First-principles data

RbAgS3 [C2/c], (001) surface, 10.5 Å film
functional: r2SCAN
conduction band minimum below the vacuum level: 3.1 eV

Zn$_4$Al$_3$ (0001) [P6$_3$/m, hexagonal], 11.5 Å thin film
functional: HSEsol
remark: doubtful
DOS within ~0.2 eV of E$_F$: 0.310 states/eV per atom

NbW$_2$Mo$_2$S$_{10}$ [Cm, monoclinic], free-standing 2D crystal, 2-layer
functional: HSE06+D3(BJ)
DOS within ~0.2 eV of E$_F$: 0.174 states/eV per atom

NaCu$_3$Hg$_2$Ge$_2$S$_8$ [C2, monoclinic]
functional: PET-MAD-S 1.6 (machine-learned potential)
bulk elastic modulus: 62 GPa

Ru$_2$Ni$_3$Al$_3$Si$_2$ [Amm2, orthorhombic]
functional: PBEsol
ΔE$_f$: -0.7 eV atom⁻¹

Li3AgCd2Ge2Se6Te2 [P1]
functional: HSE06
average volume per atom: 27 Å3/atom

NbRh [Pmma]
functional: PBEsol
ΔE$_f$: -0.4 eV atom⁻¹

Y3FeAg, (010) film, about 8 Å thick (on the ordered crystal's own axes), with Zn for the outermost Ag
functional: r2SCAN
work function Φ: 2.9 eV